Simulation summary

r2SCAN+SOC predicts that substitutional As on the S site (As<sub>S</sub>) (site 1 of 4) in ordered In<sub>0.75</sub>Ga<sub>0.25</sub>S [P2/m] (1 in 16) (remark: doubtful: it includes the strain energy of another functional's geometry) has a substitutional energy of 2.17 eV.